First-principles data

r2SCAN+U predicts that dicopper oxide (Cu2O) (No. 64) has a magnetic moment of 0.00 μB/atom.
ensemble Monte Carlo (on r2SCAN's valleys corrected by HSE06) predicts that Zn6As2Se3 (I-4m2) (bands: hse06, direction: fastest, kelvin: 300, field: 100, length: 50) (remark: with imaginary phonons left out, still rising where the simulation ends) has a maximum drift velocity of electrons of 1.19 10⁷ cm/s.
linear response in r2SCAN predicts that TaNiPt2 (No. 139) has an electron-phonon coupling λ in r2SCAN of 0.18.
DFT-r2SCAN predicts that KMn3N (No. 123) has a largest atomic moment of 3.65 μB, a magnetisation of 0.60 T, a size of the spin polarisation at Fermi level of 21 % and a lead of parallel spins over the best other order of -88 meV per magnetic atom.
r2SCAN+rVV10 gives Ca2HfSnN4 (No. 12) a shear modulus of 118 GPa and a Young's modulus of 288 GPa.
DFT-r2SCAN gives LaNi5Ge2 (No. 71) a magnetic moment of 0.00 μB/atom.
DFT-r2SCAN predicts that the (10-13) surface of YVB4 (P6/mmm) has a work function of 3.14 eV.
DFT-r2SCAN predicts that ordered Hf0.5Zr0.5C(10-14) surface (No. 166) has a work function of 4.13 eV.